Simulation summary

compound, system, method, WF [eV]
Ag2 Ga1 S4 Sr1, "(100) slab, about 10 Å thick (on the ordered crystal's own axes), with O for the outermost S", HSE06 hybrid DFT, 5.5